DFT results

formula  symmetry  theory  ρλ product along the least favorable axis [×10⁻¹⁶ Ω m²]
Y6C3Cl5  C2/m  DFT-r2SCAN  499